Computed values

According to rev-vdW-DF2, the reaction MoF6* → MoF5* + F* on Mo(321) precovered with 7.2 CO per nm² (1.11 nm² cell) (remark: the layer rearranges into a higher form than its reference, and a lower one may exist) has a Mo-F distance in the transition state (breaking bond) of 2.57 Å, a magnitude of the transition state's imaginary frequency (rigid slab) of 82 cm-1, a net Bader charge on the adsorbate in the transition state of -1.96 e and a zero-point correction to the forward barrier of 0.02 eV.